Simulation summary

DFT (PBE) predicts that V2AlC MAX phase (space group P63/mmc) has a N(E) within ~0.2 eV of EF of 0.574 states/eV per atom. r2SCAN meta-GGA predicts that Nb2AsP (space group Imm2) (-0.75% uniaxial strain along [001]) (remark: doubtful) has a N(E) within ~0.2 eV of EF of 0.154 states/eV per atom. DFT (PBEsol) predicts that hexagonal diamond elemental silicon (space group P63/mmc) (-2.25% biaxial strain in the (0001) plane, other dimensions held) has a lowest optical phonon frequency at Γ (imaginary shown as negative) of 86.91 1/cm. DFT (PBE) predicts that SnSi3Ge4 (space group P-4m2) (-0.8% uniaxial strain along [001]) has a calculated energy gap of 0.25 eV.